{"compound": "amorphous InGaZnO4 with a low mass density of 5.53 g cm⁻³", "system": "Ga atom (bonded to 4 O; 3.04 Å from the defect) at an O vacancy holding one H (charge -1; as H on metal; the missing O was bonded to 3 In and 1 Ga; nearest metals Zn at 1.4 Å, In at 1.8 Å, In at 2.3 Å, Ga at 3.0 Å and Ga at 3.5 Å)", "method": "DFT (r2SCAN)", "remark": "such values missed their lab check; a learned potential made the glass; metals trap two of the electrons, and in HSE06 such forms are almost never as stable as charge +1; includes a lasting rearrangement of the glass", "quadrupole interaction constant C_Q of the ⁷¹Ga nucleus [MHz]": -7.1, "quadrupolar asymmetry": 0.52}
{"compound": "tantalum nickel selenide", "space_group": "No. 63", "system": "r2SCAN structure, axes a < b < c", "method": "r²SCAN + SOC", "remark": "without dispersion, so weakly bound layers or chains may lie too far apart", "ballistic-limit conductance per cross-sectional area, current crossing the (001) plane [×10¹⁵ S/m²]": 0.0265, "ballistic-limit conductance per cross-sectional area, current crossing the (100) plane [×10¹⁵ S/m²]": 0.108, "ballistic-limit conductance per cross-sectional area, current crossing the (010) plane [×10¹⁵ S/m²]": 0.0175, "ballistic-limit conductance per cross-sectional area, current crossing the (110) plane [×10¹⁵ S/m²]": 0.105, "ballistic-limit conductance per cross-sectional area, current crossing the (101) plane [×10¹⁵ S/m²]": 0.106, "ballistic-limit conductance per cross-sectional area, current crossing the (011) plane [×10¹⁵ S/m²]": 0.0256}
{"compound": "Be-doped InP (F-43m, 7.3×10²⁰ cm⁻³, 3.7% of In sites substituted)", "system": "periodic array of neutral dopants, at the undoped r2SCAN+rVV10 lattice, no spin-orbit coupling", "method": "HSE06 on r²SCAN geometries", "remark": "not checked against measurements", "EV − EF (undoped host with the same number of holes in jellium) [eV]": 0.211}
{"compound": "silicon", "system": "In_Si-Au_Si associate, charge -2, atom: Au with 3 Si at 2.35 Å and 1 In at 2.71 Å, part of the defect", "method": "HSE06 ΔSCF on r²SCAN geometries", "remark": "such values missed their lab check, which had only other elements; the reference defect: the ground state's spin is unsure; one k-point can split like atoms by about 0.3 eV; the frozen core may make Au's shifts too large", "Au 4f core-level binding energy shift relative to substitutional Au on the Si site in charge state -1 [eV]": -0.72}
{"compound": "isolated Al⁰–Kr⁰ atom pair", "system": "lowest electronic state found, relative to the separate atoms", "method": "scalar-relativistic r²SCAN", "remark": "not checked against measurements", "V(r = 0.5 Å) [eV]": 978.9, "V(r = 0.6 Å) [eV]": 563.0, "V(r = 0.7 Å) [eV]": 333.3, "V(r = 0.8 Å) [eV]": 210.5, "V(r = 0.9 Å) [eV]": 141.0, "V(r = 1 Å) [eV]": 97.93}
{"compound": "Ta(HF)(NH)F adsorbed on (10-11)-oriented ε-TaN terminated by nitrogen atoms", "method": "rev-vdW-DF2", "Bader charge on the adsorbate (net) [e]": 0.22, "work-function difference between the surface with and without the adsorbate, one adsorbate per 1.12 nm² [eV]": 0.06, "highest harmonic vibrational frequency of the adsorbate [cm⁻¹]": 3423}
{"compound": "the gas-phase reaction MgBr2 → MgBr + Br", "method": "ωB97M-V//PBE0-D3(BJ) in PySCF", "remark": "not checked against measurements", "ΔH_diss(298 K) of the bond [kJ mol⁻¹]": 398.9}
{"compound": "cluster of 3 Mo atoms on TiN(111) where the next N layer is replaced in full by O", "system": "unreacted with the surface", "method": "DFT (PBEsol)", "remark": "the same calculation in r2SCAN+rVV10 missed its lab check; an idealized termination", "energy of the heaped or upright form less the flat-lying form [eV]": -0.01}
{"compound": "gas-phase silylation TiCpCl3 + SiH4 → Ti(SiH3)Cl3 + CpH", "method": "ωB97X-D3(BJ)", "ΔrS(298 K, 1 bar) [J/(mol K)]": 34.4, "vibrational zero-point term in ΔrH [kJ mol⁻¹]": 1.6}
{"compound": "rutile TiO2 with 3 substitutional Sc_Ti and 1 interstitial Sc in 12 formula units", "system": "lowest arrangement found, stress-free, space group P1, the ideal rutile cell's axes a ≤ b", "method": "PBEsol on r²SCAN+rVV10 geometries", "remark": "this method missed its lab check; the rutile cell can't hold a distortion that may lower it", "ε∞,aa": 5.69, "b-axis optical permittivity": 6.03, "optical dielectric constant along the c axis": 6.63}
{"compound": "Cu single atom + V_S(top) + V_S(bottom), nearest pair, in free-standing 1T-SnS2 monolayer", "system": "where it lands", "method": "r²SCAN+rVV10", "remark": "this method missed its lab check", "distance from the sheet's mid-plane [Å]": 1.86}
{"compound": "RuBr2(CO)⁻ formation from gaseous RuBr2(CO)2 by electron-induced dipolar dissociation with loss of CO⁺", "method": "ωB97M-V//ωB97X-D3(BJ)", "remark": "not checked against measurements", "thermodynamic threshold (T = 0 K) [eV]": 12.46}